Calculated properties

Within PET-OMat-S (machine-learned potential), Zn2Co9Fe (P4/mmm, #123) is found to have a volume of 11.3 Å³ per atom.
Within PBEsol, Fe2ZrSi2 (I4/mmm) is found to have a volume of 13.5 Å³ per atom.